Calculated properties

According to PBEsol, Cu3AgAs4S4 (Pm, #6) (-3% biaxial (001) strain at constant perpendicular cell length) has a computed band gap of 0.00 eV. Experiment gives TiN (Fm-3m) a shear modulus of 192 GPa (cubic), a Young's modulus of 450 GPa (298 K), a Poisson's ratio of 0.222 (ceramic, hot isostatically pressed at 180 MPa, about 99.3% dense, vibrating discs), a longitudinal speed of sound of 9.4 km/s (Brillouin scattering) and a transverse speed of sound of 5.72 km/s (Brillouin scattering). According to PBEsol, rock-salt TiN (Fm-3m) has a density of states within about 0.4 eV of the Fermi level of 0.401 states/eV per atom, a shear modulus (Hill average) of 202.8 GPa, a Young's modulus (Hill average) of 496.6 GPa, a Poisson's ratio (Hill average) of 0.225, a longitudinal speed of sound in a polycrystal of 10.17 km/s and a transverse speed of sound in a polycrystal of 6.059 km/s. At the PBEsol level, Au2O3Br (R-3m) (remark: doubtful) shows a density of states within about 0.4 eV of the Fermi level of 0.812 states/eV per atom. According to PBEsol, Cu2MnZr (P4mm, #99) has a formation energy of 0.09 eV/atom.